crystal & space group & case & functional & remark & result \\
\hline
Ca1 Cu1 Y2 & P4/mmm & Li-on-Cu substitution (Li(Cu)), 1 in 8 & r²SCAN & - & lattice constant a 3.557 Å; cell length c 9.303 Å; ⟨d_NN⟩ (dopant site, 8-fold coordination) 3.084 Å; per-atom volume change ΔV/V_0 0.801 % \\
PbSnSTe & P-1 & As substituting for Te (next to 4 Pb and 2 Sn), 1 in 8 & PET-MAD-S 1.6 (machine-learned potential) & - & energy of substitution 0.65 eV \\
(100) Ag2 Ge1 S1 Te2 surface & Cmc21 & 19.5 Å film & HSEsol & doubtful: it includes the strain energy of another functional's geometry & surface energy per unit area 0.12 J/m² \\
famatinite-type Cu3SbSe4 & - & Pt-on-Sb substitution (Pt(Sb)), 1 in 4 & OFR2 & doubtful: it includes the strain energy of another functional's geometry & energy of substitution 0.42 eV \\
(11-20) As1 In5 Sb4 surface & R-3m & 8.4 Å film & GGA-PBEsol & - & vacuum work function 4.61 eV \\
Mo1 Nb2 S8 Ta1 & Pmm2 & neutral Mo-on-Nb antisite defect (Mo(Nb)) (site 2 of 2), 24-atom cell, from the pure elements & HSE06+D3(BJ) & doubtful: it includes the strain energy of another functional's geometry & defect formation enthalpy ΔH_f 0.79 eV \\
Co1 Ni6 Pt1 & P-6m2 & - & r²SCAN & - & magnetic moment 0.86 Bohr magnetons per atom \\
NbNi4Al5 & P4/mmm & - & GGA-PBEsol & - & ΔE_f -0.61 eV per atom \\
As3 B6 P1 Sb2 & P3m1 & neutral P vacancy (V(P)), 48-atom cell & GGA-PBEsol & doubtful: the cell, or its vacuum, may be too small for this result & theoretical maximum bandgap in the neighbourhood of the Fermi energy 0.207 eV; theoretical occupied-unoccupied gap 0.207 eV \\
I1 O5 Sr2 & C2 & - & MS0 & - & average DOS within approximately ±0.2 eV of the Fermi level 0.436 states/eV per atom \\
Mo1 Se1 Te7 W3 & P3m1 & Bi-on-Te substitution (Bi(Te)) (site 3 of 7), 1 in 21 & rVV10 & - & theoretical maximum bandgap in the neighbourhood of the Fermi energy 0.234 eV; theoretical occupied-unoccupied gap 0.000 eV \\
Ag2 Au1 Sn1 & P4/mmm & In-on-Ag substitution (In(Ag)), 1 in 16 & HSE06 & doubtful: it includes the strain energy of another functional's geometry & energy of substitution 0.10 eV \\
Ge2 Si1 Sn1 & P3m1 & neutral Si-on-Ge antisite defect (Si(Ge)) (site 4 of 4), 32-atom cell, from the pure elements & PET-OMat-S (machine-learned potential) & - & defect formation enthalpy ΔH_f 0.10 eV \\
La2RuAlO6 & R-3 & (11-20) surface, 11.1 Å film & GGA-PBEsol & - & surface energy per unit area 1.36 J/m² \\
Ca3 Ge6 Ni2 Pd1 Pt3 & F222 & - & HSE06 & doubtful: it includes the strain energy of another functional's geometry & ΔE_f -0.73 eV per atom \\
Co4 Fe1 Ta1 & F-43m & - & GGA-PBEsol & - & lattice constant a 6.523 Å \\
(10-10) Ag1 Cl6 Co1 Rb2 surface & P-3m1 & 11.8 Å film & HSE06 & - & valence band maximum below the vacuum level 6.05 eV \\
(11-20) Cd1 Pb4 S3 Se2 surface & R3m & 4.2 Å film & SevenNet-0 (machine-learned potential) & - & surface energy per unit area 0.13 J/m² \\
(101) Al2 Co3 Nb1 surface & P4/mmm & 10.6 Å film & r²SCAN & - & surface energy per unit area 2.93 J/m² \\
Fe2 Mn1 Pt8 & C2/m & - & MACE-MPA-0 (machine-learned potential) & without LO-TO splitting & top zone-centre optical mode 213 cm^-1 \\
Al2 C3 V5 & R-3m & neutral C vacancy (Vac(C)) (site 1 of 2), 40-atom cell, from the pure elements & GGA-PBEsol & - & defect formation enthalpy ΔH_f 2.63 eV \\
1T-TiSe2 & - & Co-on-Ti substitution (Co(Ti)), 1 in 9 & r2SCAN+rVV10 & - & energy of substitution 3.48 eV \\
Ir2Pt6GeSi7 & Pm & neutral Si vacancy (site 2 of 7), 32-atom cell, from the pure elements & LDA & doubtful: it includes the strain energy of another functional's geometry & defect formation enthalpy ΔH_f 2.62 eV \\
In6P5As & Pmm2 & Ru substituting for In (site 4 of 4), 1 in 12 & HSE06 & doubtful: it includes the strain energy of another functional's geometry & energy of substitution 1.75 eV \\
Br6 Ga2 Ra1 & R3 & - & mTASK & doubtful & conduction-band effective mass 3.66 m₀ \\
Co2 Ga3 Ni1 & P-3m1 & - & SevenNet-0 (machine-learned potential) & - & mean atomic volume 12.1 A^3/atom \\
(100) I1 N3 Rb2 surface & P4/mbm & 12.4 Å film & r²SCAN & - & conduction band minimum below the vacuum level 0.94 eV \\
Y5Sn3 & I4/mcm & (101) surface, 10.8 Å film & LDA & doubtful: it includes the strain energy of another functional's geometry & surface energy per unit area 1.13 J/m² \\
scheelite SrWO4 & I41/a & - & GGA-PBEsol & - & arithmetic mean of the Voigt and Reuss shear moduli 31.87 GPa; Hill-averaged Young's modulus 83.25 GPa; elastic stiffness constant C11 119.8 GPa; elastic stiffness constant C12 64.64 GPa; elastic stiffness constant C13 44.22 GPa; elastic stiffness constant C33 104.6 GPa \\
312 MAX phase Zr3C2Sn & - & Sc-on-Zr substitution (Sc(Zr)) (3-fold site), 1 in 18 & r2SCAN+SOC & - & average DOS within approximately ±0.4 eV of the Fermi level 0.247 states/eV per atom \\
Ge1 Sn1 Te2 & Pm & In-on-Ge substitution (In(Ge)) (site 2 of 2), 1 in 8 & r²SCAN & - & lattice constant a 4.530 Å; unit cell dimension b 4.352 Å; cell length c 12.54 Å; ⟨d_NN⟩ (dopant site, 6-fold coordination) 3.189 Å; per-atom volume change ΔV/V_0 -0.396 % \\
Cr1 Ga3 & P42/mnm & neutral Ga-on-Cr antisite defect (Ga(Cr)), 32-atom cell, Ga-rich & SCAN+rVV10 & doubtful: it includes the strain energy of another functional's geometry & defect formation enthalpy ΔH_f 1.59 eV \\